DFT results

Task: estimate the PBEsol result for the (0001) surface plane of Ba1 Cu2 Ga1 [No. 166].
Answer: surface formation energy 0.76 J m⁻²

Q: What does r2SCAN give for Mo1 O6 Sn2 [No. 136]?
A: The calculated E$_{g}$ is 0.49 eV.

Q: What does r2SCAN+rVV10 give for the (010) surface plane of Cu1 O8 Ta3 [No. 12] (remark: a learned potential puts a cut that couldn't be used 0.22 J/m² lower)?
A: The electron affinity (semilocal DFT) is 5.27 eV and the semilocal IP is 6.77 eV.

Task: estimate the HSE06+D3 result for cesium tellurate (Cs$_{2}$TeO$_{4}$) [No. 62].
Answer: calculated E$_{g}$ 5.07 eV